| crystal | space group | theory | result |
|---|---|---|---|
| Zn4Pd2Ir | No. 139 | DFT (r2SCAN) | states at the Fermi level per eV per atom of its element (Ir 5d) 0.23; states at the Fermi level per eV per atom of its element (Pd 4d) 0.16; states at the Fermi level per eV per atom of its element (Zn 3d) 0.008 |
| InPt5Mg4 | No. 123 | DFT (r2SCAN) | states at the Fermi level per eV per atom of its element (Pt 5d) 0.18; states at the Fermi level per eV per atom of its element (In 5s) 0.038; states at the Fermi level per eV per atom of its element (In 5p) 0.29 |
| Ca5Pd6Sn6 | Im-3m | DFT (r2SCAN) | states at the Fermi level per eV per atom of its element (Ca 3d) 0.24; states at the Fermi level per eV per atom of its element (Pd 4d) 0.18; states at the Fermi level per eV per atom of its element (Sn 5s) 0.020; states at the Fermi level per eV per atom of its element (Sn 5p) 0.39 |
| RuTi2Hf | No. 123 | DFT (r2SCAN) | states at the Fermi level per eV per atom of its element (Hf 5d) 0.84; states at the Fermi level per eV per atom of its element (Ti 3d) 1.05; states at the Fermi level per eV per atom of its element (Ru 4d) 0.27 |
| Pd2CuS4 | No. 65 | DFT (r2SCAN) | states at the Fermi level per eV per atom of its element (Cu 3d) 0.15; states at the Fermi level per eV per atom of its element (Pd 4d) 0.15; states at the Fermi level per eV per atom of its element (S 3p) 0.17 |
| Mg8Pt2Ge | Immm | DFT (r2SCAN) | states at the Fermi level per eV per atom of its element (Pt 5d) 0.14; states at the Fermi level per eV per atom of its element (Ge 4s) 0.047; states at the Fermi level per eV per atom of its element (Ge 4p) 0.47 |
| K3Ce3MgS8 | R-3m | r²SCAN+rVV10 | states at the Fermi level per eV per atom of its element (Ce 5d) 0.009; states at the Fermi level per eV per atom of its element (Ce 4f) 4.50; states at the Fermi level per eV per atom of its element (S 3p) 0.005 |
| AuRh5Sc6 | No. 65 | DFT (r2SCAN) | states at the Fermi level per eV per atom of its element (Sc 3d) 0.38; states at the Fermi level per eV per atom of its element (Rh 4d) 0.43; states at the Fermi level per eV per atom of its element (Au 5d) 0.13 |
| Pd12FeCr3 | No. 123 | DFT (r2SCAN) | states at the Fermi level per eV per atom of its element (Cr 3d) 1.55; states at the Fermi level per eV per atom of its element (Fe 3d) 0.67; states at the Fermi level per eV per atom of its element (Pd 4d) 1.01 |
| Ru3FeZr4 | No. 123 | DFT (r2SCAN) | states at the Fermi level per eV per atom of its element (Zr 4d) 0.29; states at the Fermi level per eV per atom of its element (Fe 3d) 0.35; states at the Fermi level per eV per atom of its element (Ru 4d) 0.22 |
| Ti5Mn4Sn | P4/mmm | DFT (r2SCAN) | states at the Fermi level per eV per atom of its element (Ti 3d) 0.92; states at the Fermi level per eV per atom of its element (Mn 3d) 0.79; states at the Fermi level per eV per atom of its element (Sn 5s) 0.031; states at the Fermi level per eV per atom of its element (Sn 5p) 0.18 |
| Ir2FeV | No. 123 | DFT (r2SCAN) | states at the Fermi level per eV per atom of its element (V 3d) 0.77; states at the Fermi level per eV per atom of its element (Fe 3d) 0.85; states at the Fermi level per eV per atom of its element (Ir 5d) 0.90 |
| EuOsRhSi2 | I-4m2 | DFT (r2SCAN) | states at the Fermi level per eV per atom of its element (Eu 5d) 0.36; states at the Fermi level per eV per atom of its element (Eu 4f) 1.35; states at the Fermi level per eV per atom of its element (Os 5d) 0.53; states at the Fermi level per eV per atom of its element (Rh 4d) 0.25; states at the Fermi level per eV per atom of its element (Si 3p) 0.20 |
| Ir4TiCa2Ge3 | No. 115 | DFT (r2SCAN) | states at the Fermi level per eV per atom of its element (Ca 3d) 0.30; states at the Fermi level per eV per atom of its element (Ti 3d) 0.80; states at the Fermi level per eV per atom of its element (Ir 5d) 0.32; states at the Fermi level per eV per atom of its element (Ge 4s) 0.050; states at the Fermi level per eV per atom of its element (Ge 4p) 0.28 |
| Au3NiLa3 | No. 44 | DFT (r2SCAN) | states at the Fermi level per eV per atom of its element (La 5d) 0.96; states at the Fermi level per eV per atom of its element (La 4f) 0.10; states at the Fermi level per eV per atom of its element (Ni 3d) 0.32; states at the Fermi level per eV per atom of its element (Au 5d) 0.053 |
| Zn4LaCa3 | No. 123 | DFT (r2SCAN) | states at the Fermi level per eV per atom of its element (Ca 3d) 0.42; states at the Fermi level per eV per atom of its element (La 5d) 0.96; states at the Fermi level per eV per atom of its element (La 4f) 0.10; states at the Fermi level per eV per atom of its element (Zn 3d) 0.006 |